Task: estimate the HSE06 on r2SCAN geometries result for an H atom (of a hydroxyl; nearest O at 0.966 and 2.26 Å; its O has Zn at 2.02 Å (which has 3 O), Zn at 2.14 Å (5 O), In at 2.37 Å (6 O)) at interstitial H (charge -1; as a hydroxyl; nearest metals Zn at 2.5 Å, Ga at 2.7 Å, Zn at 2.7 Å, In at 2.8 Å and Zn at 2.8 Å) in amorphous InGaZnO4 (remark: such values missed their lab check, which had only other elements; a learned potential made the glass; metals trap two of the electrons, and in HSE06 such forms are almost never as stable as charge +1; includes a lasting rearrangement of the glass).
Answer: quadrupole coupling C_Q of ²H 0.306 MHz and field-gradient asymmetry η 0.02

Task: estimate the HSE06 on r2SCAN geometries result for an H atom (of a hydroxyl; nearest O at 0.984 and 1.89 Å; its O has Zn at 1.97 Å (which has 4 O), In at 2.11 Å (6 O)) at interstitial H (charge +1; as a hydroxyl; nearest metals Zn at 2.5 Å, In at 2.7 Å, Zn at 2.8 Å, Ga at 3.0 Å and Zn at 3.0 Å) in amorphous indium gallium zinc oxide with an atomic ratio of In:Ga:Zn = 1:3:2 (remark: such values missed their lab check, which had only other elements; a learned potential made the glass).
Answer: quadrupole coupling C_Q of ²H 0.237 MHz and field-gradient asymmetry η 0.07

Q: What does DFT-r2SCAN give for an H atom (neighbours Ga at 1.60 Å (which has 3 O), In at 2.05 Å (5 O); nearest O at 2.74 and 2.77 Å) at an O vacancy holding two H (charge +2; as one H on metal and a hydroxyl; the missing O was bonded to 2 In and 2 Ga; nearest metals Ga at 2.0 Å, In at 2.2 Å, Ga at 2.2 Å, In at 2.7 Å and Ga at 3.4 Å) in amorphous In-Ga-O with In:Ga = 3:1 (remark: such values missed their lab check, which had only other elements; a learned potential made the glass)?
A: The quadrupole coupling C_Q of ²H is 0.083 MHz and the field-gradient asymmetry η is 0.17.

Q: What does DFT-r2SCAN give for an H atom (neighbours Zn at 1.63 Å (which has 3 O), Zn at 1.67 Å (3 O); nearest O at 2.60 and 2.72 Å) at interstitial H (charge -1; as H on metal; nearest metals Zn at 1.6 Å, Zn at 1.7 Å, Ga at 3.1 Å, In at 3.3 Å and In at 3.3 Å) in amorphous indium gallium zinc oxide with an atomic ratio of In:Ga:Zn = 3:1:2 (remark: such values missed their lab check, which had only other elements; a learned potential made the glass; usually not the lowest form at this charge)?
A: The quadrupole coupling C_Q of ²H is 0.063 MHz and the field-gradient asymmetry η is 0.53.

Q: What does DFT-r2SCAN give for an H atom (neighbours Ga at 1.60 Å (which has 3 O), In at 1.94 Å (4 O); nearest O at 2.58 and 2.74 Å) at an O vacancy holding one H (charge +1; as H on metal; the missing O was bonded to 2 In and 1 Ga; nearest metals Ga at 1.7 Å, In at 2.1 Å, In at 2.8 Å, Ga at 3.1 Å and Ga at 3.2 Å) in amorphous In-Ga oxide (In:Ga = 1:1) (remark: such values missed their lab check, which had only other elements; a learned potential made the glass)?
A: The quadrupole coupling C_Q of ²H is 0.082 MHz and the field-gradient asymmetry η is 0.22.

Q: What does LAK on r2SCAN geometries give for an H atom (neighbours Zn at 1.68 Å (which has 4 O), Ga at 1.69 Å (4 O); nearest O at 2.56 and 2.56 Å) at interstitial H (charge -1; as H on metal; nearest metals Zn at 1.7 Å, Ga at 1.7 Å, Ga at 3.1 Å, Ga at 3.4 Å and Zn at 3.5 Å) in amorphous indium gallium zinc oxide with an atomic ratio of In:Ga:Zn = 2:2:1 (remark: such values missed their lab check, which had only other elements; a learned potential made the glass; usually not the lowest form at this charge)?
A: The quadrupole coupling C_Q of ²H is 0.064 MHz and the field-gradient asymmetry η is 0.52.

Task: estimate the LAK on r2SCAN geometries result for an H atom (neighbours In at 1.73 Å (which has 3 O), In at 2.26 Å (5 O); nearest O at 2.44 and 3.11 Å) at an O vacancy holding two H (charge 0; as two H on metals; the missing O was bonded to 4 In; nearest metals In at 2.1 Å, In at 2.2 Å, In at 2.6 Å, In at 2.6 Å and In at 3.3 Å) in amorphous In-Ga-Zn oxide (In:Ga:Zn = 4:2:3) (remark: such values missed their lab check, which had only other elements; a learned potential made the glass).
Answer: quadrupole coupling C_Q of ²H 0.067 MHz and field-gradient asymmetry η 0.15

Task: estimate the LAK on r2SCAN geometries result for an H atom (neighbours Ga at 1.56 Å (which has 4 O); nearest O at 2.45 and 2.48 Å) at an O vacancy holding one H (charge -1; as H on metal; the missing O was bonded to 3 Ga; nearest metals Ga at 1.5 Å, Ga at 1.6 Å, Ga at 2.1 Å, Ga at 2.7 Å and Ga at 3.4 Å) in amorphous In-Ga-Zn oxide (In:Ga:Zn = 1:4:1) (remark: such values missed their lab check, which had only other elements; a learned potential made the glass; metals trap two of the electrons, and in HSE06 such forms are almost never as stable as charge +1).
Answer: quadrupole coupling C_Q of ²H 0.076 MHz and field-gradient asymmetry η 0.12

Q: What does DFT-r2SCAN give for an H atom (neighbours Zn at 1.64 Å (which has 3 O), Zn at 1.66 Å (3 O); nearest O at 2.47 and 2.57 Å) at an O vacancy holding one H (charge -1; as H on metal; the missing O was bonded to 2 Ga and 2 Zn; nearest metals Ga at 1.3 Å, Zn at 1.8 Å, Zn at 2.1 Å, Zn at 3.2 Å and Zn at 3.4 Å) in amorphous Ga-Zn-O with Ga:Zn = 1:1 (remark: such values missed their lab check, which had only other elements; a learned potential made the glass; metals trap two of the electrons, and in HSE06 such forms are almost never as stable as charge +1)?
A: The quadrupole coupling C_Q of ²H is 0.072 MHz and the field-gradient asymmetry η is 0.36.

Task: estimate the LAK on r2SCAN geometries result for an H atom (of a hydroxyl; nearest O at 0.967 and 2.04 Å; its O has Zn at 2.11 Å (which has 4 O), In at 2.22 Å (4 O), In at 2.26 Å (7 O)) at interstitial H (charge -1; as a hydroxyl; nearest metals Ga at 2.4 Å, In at 2.5 Å, In at 2.6 Å, Zn at 2.7 Å and In at 3.0 Å) in amorphous indium gallium zinc oxide with an atomic ratio of In:Ga:Zn = 2:1:1 (remark: such values missed their lab check, which had only other elements; a learned potential made the glass; it may ionize in a larger cell; metals trap two of the electrons, and in HSE06 such forms are almost never as stable as charge +1).
Answer: quadrupole coupling C_Q of ²H 0.288 MHz and field-gradient asymmetry η 0.04

Q: What does LAK on r2SCAN geometries give for an H atom (of a hydroxyl; nearest O at 1.001 and 1.61 Å; its O has Zn at 1.94 Å (which has 4 O), Ga at 2.14 Å (5 O), In at 2.25 Å (4 O)) at interstitial H (charge -1; as a hydroxyl; nearest metals Zn at 2.4 Å, Ga at 2.5 Å, Ga at 2.6 Å, In at 2.8 Å and Ga at 2.8 Å) in amorphous In-Ga-Zn oxide (In:Ga:Zn = 2:1:2) (remark: such values missed their lab check, which had only other elements; a learned potential made the glass; the structure isn't a minimum in HSE06; it may ionize in a larger cell; metals trap two of the electrons, and in HSE06 such forms are almost never as stable as charge +1; includes a lasting rearrangement of the glass)?
A: The quadrupole coupling C_Q of ²H is 0.183 MHz and the field-gradient asymmetry η is 0.05.

Task: estimate the LAK on r2SCAN geometries result for an H atom (neighbours Zn at 1.61 Å (which has 3 O), Zn at 1.70 Å (3 O); nearest O at 2.33 and 2.42 Å) at interstitial H (charge -1; as H on metal; nearest metals Zn at 1.6 Å, Zn at 1.7 Å, Zn at 2.7 Å, Zn at 2.8 Å and In at 2.8 Å) in amorphous In-Zn-O with In:Zn = 1:5 (remark: such values missed their lab check, which had only other elements; a learned potential made the glass; usually not the lowest form at this charge).
Answer: quadrupole coupling C_Q of ²H 0.052 MHz and field-gradient asymmetry η 0.79

Q: What does DFT-r2SCAN give for an H atom (neighbours Ga at 1.55 Å (which has 4 O); nearest O at 2.44 and 2.47 Å) at an O vacancy holding two H (charge +2; as one H on metal and a hydroxyl; the missing O was bonded to 3 Ga; nearest metals Ga at 2.0 Å, Ga at 2.2 Å, Ga at 2.6 Å, Ga at 3.2 Å and Ga at 3.4 Å) in amorphous In-Ga-O with In:Ga = 1:5 (remark: such values missed their lab check, which had only other elements; a learned potential made the glass)?
A: The quadrupole coupling C_Q of ²H is 0.081 MHz and the field-gradient asymmetry η is 0.10.